Crystal, Symmetry, Functional, Remark, Energy of mixing from Ca4RuN4 and Sr4RuN4 in the P-1 structure [meV/atom]
Sr5Ca3Ru2N8, P1, DFT-r2SCAN, doubtful: the cell and its end members may not have kept one structure, 1.098
triclinic Sr3Ca5Ru2N8, "P1, #1", AM05, doubtful: it includes the strain energy of another functional's geometry, 15.10